First-principles data

RPBE//r2SCAN+rVV10 run on (101)-oriented alpha-cristobalite SiO₂ with a silanol number of 4.9 OH/nm2 (all single silanols), reaction O-Sn(iPr)(NMe2)2* + H2O → O-Sn(iPr)(NMe2)(OH)* + HNMe2 (co-reactant's ligand exchange; following O-H* + Sn(iPr)(NMe2)3 → O-Sn(iPr)(NMe2)2* + HNMe2; the grafted Sn is bonded to one O of the surface), A_cell = 1.63 nm² (remark: not checked against measurements) finished: pre-reaction adsorption energy (negative = energetically favorable) = -0.33 eV, E(separated products) − E(separated reactants) = -0.59 eV, reaction energy at the best site found, after byproduct desorption and relative to the separated reactants = -0.79 eV, reaction energy from isolated reactants to adsorbed products (before desorption) = -0.34 eV, energy required to desorb the gaseous product = -0.25 eV